Computed values

We ran PBE on Mn3RhB in No. 99 and found that its magnetic moment is 0.00 μB/atom.